First-principles data

Within harmonic transition-state theory on r2SCAN+rVV10//rev-vdW-DF2, NH3* → NH2* + H* on Ru(10-15) already carrying 8.9 × 10¹⁴ O adatoms/cm² (A = 1.35 nm²) (remark: the same calculation in rev-vdW-DF2 missed its lab check on clean surfaces' barriers; the layer rearranges into a higher form than its reference, and a lower one may exist; the barrier may be too high, as the path starts above the reactants' lowest state; the search may have missed a lower arrangement of the layer) is found to have a base-10 logarithm of the forward reaction rate constant in s⁻¹ at 200 °C of -6.5, a base-10 logarithm of the forward reaction rate constant in s⁻¹ at 300 °C of -3.1, a base-10 logarithm of the forward reaction rate constant in s⁻¹ at 400 °C of -0.7 and a log10 of the reverse rate coefficient in s⁻¹ per surface site at 300 °C, for unit coverages of the reacting species of 3.0. Within harmonic transition-state theory on optB88-vdW//rev-vdW-DF2, the reaction AlHCl* → AlCl* + H* on Mo(110) (remark: the same calculation in rev-vdW-DF2 missed its lab check on barriers) is found to have a base-10 logarithm of the forward reaction rate constant in s⁻¹ at 200 °C of 11.6, a base-10 logarithm of the forward reaction rate constant in s⁻¹ at 300 °C of 11.9, a base-10 logarithm of the forward reaction rate constant in s⁻¹ at 400 °C of 12.1 and a log10 of the reverse rate coefficient in s⁻¹ per surface site at 300 °C, for unit coverages of the reacting species of 10.5.